Calculations on the neutral V_Ge defect in hexagonal-diamond germanium (+1.2% biaxial strain in the (0001) plane, 36-atom supercell) with GGA-PBEsol yield an average outward displacement of the defect's nearest neighbors of -0.314 angstrom and a largest displacement of a host atom of 0.471 angstrom.
With GGA-PBEsol, we obtain for the neutral V_Zn defect in ordered Mg0.5Zn0.5SnO3 (space group #146) (supercell size: 40 atoms) an average outward displacement of the defect's nearest neighbors of 0.150 angstrom and a largest displacement of a host atom of 0.162 angstrom.